With RPBE on rescaled rev-vdW-DF2 geometries, we obtain for Ru in place of one Ni atom 5.0 Å below the Ni/Si-terminated NiSi(010) surface (axes b < a < c) (remark: the same calculation in rev-vdW-DF2 missed its lab check on pure metals) a substitution energy (Ru taken from solid Ru, Ni returned to ferromagnetic solid Ni) of 0.00 eV. With PBEsol on r2SCAN geometries, we obtain for substitutional Al on the Ni site in amorphous Zr61Ni39 (site average) (remark: not checked against measurements; a learned potential made the glass; only 2 sites gave a value) a substitution energy (against bulk Al and bulk Ni) of 0.06 eV. Calculations on P in place of one Rh atom 4.5 Å below the stepped Rh(211) surface with r2SCAN+rVV10 on rescaled rev-vdW-DF2 geometries (remark: the same calculation in rev-vdW-DF2 missed its lab check on pure metals; the slab may have a lower magnetic state) yield a substitution energy (P taken from gaseous PH3 minus 3/2 H2, Rh returned to solid Rh) of -0.25 eV. With r2SCAN+rVV10 on rescaled rev-vdW-DF2 geometries, we obtain for the IrAl(110) slab with one H atom substituted at the Ir site 0.3 Å below its Al/Ir-terminated surface (H sits at the side of the vacancy, whose formation is included) (remark: the same calculation in rev-vdW-DF2 missed its lab check on pure metals) a substitution energy (H taken from gaseous ½ H2, Ir returned to solid Ir) of 0.88 eV and a segregation energy (from the like site 4.4 Å deep, negative if this site is favored) of -1.17 eV.